Computed values

CoFe7 (No. 139) / LDA / magnetic moment 2.1 μB per atom
VSn2 (P6222) / PBEsol / magnetic moment 0.1 μB per atom
Ir3Fe (No. 221) / LDA / magnetic moment 0.0 μB per atom
MnScC2 (No. 129) / mBEEF / magnetic moment 0.5 μB per atom